Q: What does r²SCAN+rVV10 give for Ti2Ru3Ni2Al3 in No. 99?
A: The density of states within about 0.2 eV of the Fermi energy is 0.311 states/eV per atom.